At the PET-OMat-S (machine-learned potential) level, Au4Cu3 in I4/mmm shows a B_0 of 135 GPa.

At the rSCAN level, K2NaH3Cl6 in C2/m (remark: doubtful: it includes the strain energy of another functional's geometry) shows an energy relative to the composition-weighted average of KHCl2 and NaHCl2 in their R-3m forms of 3.517 meV/atom.

According to r2SCAN0, a Si_C center (site 2 of 2) in C3N in Cmmm (1-in-24 replacement) (remark: doubtful: the k-mesh, or the interpolation on it, may be too coarse) has a calculated max. energy gap near E_F of 0.728 eV and a calculated electronic gap between occupied and empty levels of 0.728 eV.

At the r2SCAN level, the (10-11) Pt2NiSi4 surface in R-3m (9.7 Å slab) shows a surface energy γ of 1.17 J/m^2.

According to vdW-DF-cx, a neutral Zr-on-Ge antisite in Zr2Cu2GeSiSb2 in P-4m2 (32-atom cell) has a density of states within about 0.4 eV of the Fermi energy of 0.393 states/eV per atom.

At the PBEsol+SOC level, Co3Ni5 in Cmmm shows a density of states within about 0.4 eV of the Fermi energy of 1.279 states/eV per atom, a largest atomic spin magnetic moment of 1.688 Bohr magnetons and a maximum absolute m_orb over all atomic sites of 0.094 Bohr magnetons.

At the r2SCAN+SOC level, Y3PtPd2In3 in P31m shows a density of states within about 0.4 eV of the Fermi energy of 0.619 states/eV per atom.

At the PBEsol level, a neutral V_Mo center (site 4 of 5) in TaMo7N8 in Cm (periodic cell with 32 atoms) shows a density of states within about 0.4 eV of the Fermi energy of 0.423 states/eV per atom.

According to PBEsol, a Pt_Pd center (12-fold site) in Pd5Al2 in C2/c (1-in-20 replacement) has a density of states within about 0.4 eV of the Fermi energy of 0.371 states/eV per atom.

At the DD-r2SCANH level, an Au_Al center in 2H-CuAlO2 (1-in-8 replacement) (remark: doubtful: the run may have ended in a false, metastable or unconverged electronic or spin state) shows a calculated max. energy gap near E_F of 1.386 eV, a calculated electronic gap between occupied and empty levels of 0.000 eV, a M_tot per cell of 0.222 Bohr magnetons and a largest atomic spin magnetic moment of 0.144 Bohr magnetons.

At the HSE06 level, the (110) surface of thortveitite-type Ca2As2O7 in C2/m (11.1 Å film) (remark: doubtful: the cells may differ in a second way, such as a distortion that only some of them made, so their differences needn't come from the stated change) shows a valence band maximum below the vacuum level of 7.77 eV.

According to optB86b-vdW, a neutral V_Sc center in MgScNi4 in F-43m (supercell size: 24 atoms, reference: pure elements) (remark: doubtful: it includes the strain energy of another functional's geometry) has an E_form of 3.53 eV.